DFT results

Crystal	Theory	Remark	Result
film of SrSb₂O₆(101̄2) on tetragonal ZrO₂(100)	r²SCAN+rVV10	-	work of separation 2.07 J m⁻²; minimum distance across the interface d_min 1.96 Å; interface dipole Δ 0.938 eV
film of Li(111) on monoclinic MoO₂(100), fit 4	r²SCAN+rVV10	-	work of separation 2.84 J m⁻²; minimum distance across the interface d_min 1.83 Å; contact potential difference Φ(Li) − Φ(MoO₂) -1.40 eV
film of ScSb(100) on RbDyS₂(0001)	r²SCAN+rVV10	this method failed a lab check: work of separation	work of separation 0.253 J m⁻²
film of ZrSiSe(001) on Cu₂HgSiTe₄(110)	r²SCAN+rVV10	this method failed a lab check: work of separation	work of separation 0.310 J m⁻²